{"formula": "Re3CdGe2", "sg": "P6/mmm", "xc": "PBEsol", "electronic DOS in a window of about ±0.4 eV centered on the Fermi energy [states/eV per atom]": 0.625, "isotropic shear modulus μ (Hill approximation) [GPa]": 86.26, "VRH Young's modulus [GPa]": 226.0, "C11 [GPa]": 364.4, "C12 [GPa]": 159.0, "C13 [GPa]": 107.0}
{"formula": "Ca2Pd3Ag", "sg": "R-3m, rhombohedral", "case": "neutral silver antisite on the palladium site, 24 atoms per supercell", "xc": "vdW-DF3-opt2", "electronic DOS in a window of about ±0.4 eV centered on the Fermi energy [states/eV per atom]": 0.399}
{"formula": "Hf4ZnInN2", "sg": "P-6m2, hexagonal", "case": "neutral hafnium vacancy (site 2 of 2), 32 atoms per supercell", "xc": "HSE06", "electronic DOS in a window of about ±0.4 eV centered on the Fermi energy [states/eV per atom]": 0.305}
{"formula": "Pd4Ag5Sn3", "sg": "P3m1", "xc": "r²SCAN-L", "electronic DOS in a window of about ±0.4 eV centered on the Fermi energy [states/eV per atom]": 0.366}
{"formula": "Pd3Al", "sg": "I4/mcm, tetragonal", "xc": "r²SCAN+SOC", "electronic DOS in a window of about ±0.4 eV centered on the Fermi energy [states/eV per atom]": 0.519}
{"formula": "Ti4InSbN2", "sg": "P-6m2, hexagonal", "case": "neutral indium vacancy, 32 atoms per supercell", "xc": "HSE06", "electronic DOS in a window of about ±0.4 eV centered on the Fermi energy [states/eV per atom]": 0.461}
{"formula": "Ru", "case": "substitutional zirconium, 1 out of 36", "xc": "r2SCAN", "electronic DOS in a window of about ±0.4 eV centered on the Fermi energy [states/eV per atom]": 0.809}
{"formula": "TiFeCo4", "sg": "F-43m, cubic", "case": "nickel on the cobalt site, 1 out of 16", "xc": "GAM", "remark": "doubtful", "electronic DOS in a window of about ±0.4 eV centered on the Fermi energy [states/eV per atom]": 1.148, "spin polarization P close to the Fermi level [%]": -62.52, "net spin magnetisation per cell [μB]": 31.43, "maximum site-projected spin moment [μB]": 2.935}
{"formula": "NbW3Se6Te2", "sg": "Pm, monoclinic", "case": "molybdenum on the tungsten site (site 1 of 3), 1 out of 6", "xc": "r²SCAN+rVV10", "electronic DOS in a window of about ±0.4 eV centered on the Fermi energy [states/eV per atom]": 0.270}
{"formula": "CoPdNi2", "sg": "Cm", "xc": "PBEsol", "electronic DOS in a window of about ±0.4 eV centered on the Fermi energy [states/eV per atom]": 1.221, "spin polarization P close to the Fermi level [%]": -63.18, "maximum site-projected spin moment [μB]": 1.806}
{"formula": "Hf6O", "sg": "C2/m", "case": "S substituting for O, 1 in 4", "xc": "PBEsol", "electronic DOS in a window of about ±0.4 eV centered on the Fermi energy [states/eV per atom]": 0.663}
{"formula": "hexagonal W2N3", "case": "arsenic on the nitrogen site (3-fold site), 1 out of 24", "xc": "LDA", "electronic DOS in a window of about ±0.4 eV centered on the Fermi energy [states/eV per atom]": 0.355}
{"formula": "C16 Al2Cu", "case": "vanadium on the copper site, with 25% vanadium", "xc": "LAK", "electronic DOS in a window of about ±0.4 eV centered on the Fermi energy [states/eV per atom]": 0.483}
{"formula": "WSi7C8", "sg": "Pm, monoclinic", "case": "boron on the carbon site (site 2 of 8), 1 out of 16", "xc": "r²SCAN+SOC", "electronic DOS in a window of about ±0.4 eV centered on the Fermi energy [states/eV per atom]": 0.161}
{"formula": "AgNi5Se8", "sg": "I-4m2, tetragonal", "xc": "HISS", "electronic DOS in a window of about ±0.4 eV centered on the Fermi energy [states/eV per atom]": 0.452}
{"formula": "La2Au3AgSi4", "sg": "P-4m2, tetragonal", "case": "palladium on the gold site (5-fold site), 1 out of 12", "xc": "HSE06", "electronic DOS in a window of about ±0.4 eV centered on the Fermi energy [states/eV per atom]": 0.276}
{"formula": "Pt17AuAg9", "sg": "I4mm, tetragonal", "xc": "PBEsol", "electronic DOS in a window of about ±0.4 eV centered on the Fermi energy [states/eV per atom]": 0.989}
{"formula": "HfZrN2", "sg": "P321", "xc": "AM05", "electronic DOS in a window of about ±0.4 eV centered on the Fermi energy [states/eV per atom]": 0.545}
{"formula": "HfCrCo", "sg": "Amm2, orthorhombic", "xc": "vdW-DF-C09", "electronic DOS in a window of about ±0.4 eV centered on the Fermi energy [states/eV per atom]": 1.125}
{"formula": "GdPt2Ge2", "sg": "P4/nmm", "case": "neutral Pt vacancy (4-fold site), 30-atom cell", "xc": "r2SCAN", "electronic DOS in a window of about ±0.4 eV centered on the Fermi energy [states/eV per atom]": 0.466, "spin polarization P close to the Fermi level [%]": -3.62, "net spin magnetisation per cell [μB]": 43.42, "maximum site-projected spin moment [μB]": 6.827}
{"formula": "Zr6MnSn2", "sg": "P-62m, hexagonal", "xc": "LDA", "electronic DOS in a window of about ±0.4 eV centered on the Fermi energy [states/eV per atom]": 1.040}
{"formula": "Ca3Pd4Al4", "sg": "I-42m, tetragonal", "case": "platinum on the palladium site, 1 out of 12", "xc": "HSE06", "electronic DOS in a window of about ±0.4 eV centered on the Fermi energy [states/eV per atom]": 0.407}
{"formula": "Mn5B2Ge", "sg": "Fmmm", "xc": "SOGGA11", "electronic DOS in a window of about ±0.4 eV centered on the Fermi energy [states/eV per atom]": 1.027, "spin polarization P close to the Fermi level [%]": 11.29, "maximum site-projected spin moment [μB]": 1.326}
{"formula": "Nb2IrCo3", "sg": "R-3m, rhombohedral", "xc": "PBEsol", "electronic DOS in a window of about ±0.4 eV centered on the Fermi energy [states/eV per atom]": 1.461}
{"formula": "Hf3CrAl2C2", "sg": "P3m1", "xc": "mBEEF", "electronic DOS in a window of about ±0.4 eV centered on the Fermi energy [states/eV per atom]": 0.333, "spin polarization P close to the Fermi level [%]": 5.14, "maximum site-projected spin moment [μB]": 2.440}
{"formula": "Nb7Pt", "sg": "R-3m", "case": "Au substituting for Pt, 1 in 4", "xc": "r²SCAN+SOC", "electronic DOS in a window of about ±0.4 eV centered on the Fermi energy [states/eV per atom]": 0.794}
{"formula": "NbMo3S3Se5", "sg": "Cm, monoclinic", "xc": "LDA", "remark": "doubtful: the average over energy may be far from the value at the Fermi level itself, and can even change the other way", "electronic DOS in a window of about ±0.4 eV centered on the Fermi energy [states/eV per atom]": 0.334}
{"formula": "Ti2Pt2S3Se5", "sg": "Pm, monoclinic", "case": "phosphorus on the sulfur site (site 3 of 3), 1 out of 6", "xc": "r²SCAN+SOC", "electronic DOS in a window of about ±0.4 eV centered on the Fermi energy [states/eV per atom]": 0.304}
{"formula": "V2MoMn", "sg": "P4/mmm, tetragonal", "case": "iron on the manganese site, 1 out of 8", "xc": "r²SCAN+rVV10", "electronic DOS in a window of about ±0.4 eV centered on the Fermi energy [states/eV per atom]": 0.568}
{"formula": "CaNiCu4", "sg": "P-6m2, hexagonal", "case": "neutral nickel self-interstitial, 36 atoms per supercell", "xc": "v2-sregTM", "electronic DOS in a window of about ±0.4 eV centered on the Fermi energy [states/eV per atom]": 0.403}
{"formula": "Ag3Cu4", "sg": "I4/mmm", "xc": "r2SCAN", "electronic DOS in a window of about ±0.4 eV centered on the Fermi energy [states/eV per atom]": 0.276}
{"formula": "Y2CuAl3", "sg": "P63/mmc, hexagonal", "xc": "HSE06", "electronic DOS in a window of about ±0.4 eV centered on the Fermi energy [states/eV per atom]": 0.477}